First-principles data

[rev-vdW-DF2] the reaction TiI* → Ti* + I* on Si-terminated C54-TiSi2(111) precovered with 8.8 Si per nm², 1.36 nm² cell (remark: this method puts whole depositions too far uphill): ΔE_r (each adsorbed species calculated separately) = 0.74 eV
[RPBE//rev-vdW-DF2] reaction cyclo[C(C(C)(CH2))CCC(CH2)CHCH]* → cyclo[C(CH2)CCCCHCH]* + CH2CC* on Ru(10-15) (remark: not checked against measurements): ΔE_r (each adsorbed species calculated separately) = 0.29 eV
[optB88-vdW//r2SCAN+rVV10] clean Mo(110), reaction Mo(NtBu)2(NMe2)2 → C12H29MoN4* + H* (by C-H scission; Mo(NtBu)2(NMe2)2 = bis(tert-butylimido)bis(dimethylamido)molybdenum), 1.54 nm² cell (remark: not checked against measurements): adsorbed-product state energy with respect to the isolated reactants (with annealing of the surface) = -5.39 eV
[rev-vdW-DF2] dissociation of adsorbed CH2 into adsorbed CH and H on C-precovered Ir(111) (3.9 C atoms per nm²), 1.03 nm² cell (remark: not checked against measurements; an adsorbed state may be short-lived; the layer rearranges into a lower form than its reference; the search may have missed a lower arrangement of the layer): ΔE_r (each adsorbed species calculated separately) = -0.43 eV